| Formula | Case | Theory | Remark | Result |
|---|---|---|---|---|
| O vacancy near the interface of SiO<sub>2</sub> on polar 4H-SiC surfaces | interface 2 between 4H-SiC (C face, (000-1)) and amorphous SiO<sub>2</sub>, 1.7 Å into the SiO<sub>2</sub>, 2 Si nearest neighbours | HISS | one site in one model; involves a charge that breaks a bond of the interface's own; the same calculation in HSE06 missed its lab check | defect level (0/-1) above E<sub>V</sub> of 4H-SiC 2.68 eV |
| C dangling bond (backed by three Si) with added OH near the interface of Al2O3 on 4H-SiC(0001) | at a depth of 1.1 Å in 4H-SiC, measured from interface 2 between its C face (000-1) and Al<sub>2</sub>O<sub>3</sub> | TASK | one site in one model; a lower structure may be missing; the passivant also bonds to other atoms; the passivant doesn't stay bonded at the defect; the defect moves or rebonds away from this site; its depth differs with its charge; the same calculation in HSE06 missed its lab check | defect level (+1/0) above E<sub>V</sub> of 4H-SiC 0.22 eV |